Computed values

With r2SCAN meta-GGA, we obtain for the (011) surface of Fe7Co (Immm) (top layer half a plane of Fe, then Fe, Fe, Fe and Co) a mean in-plane tensile surface stress of 2.1 N/m.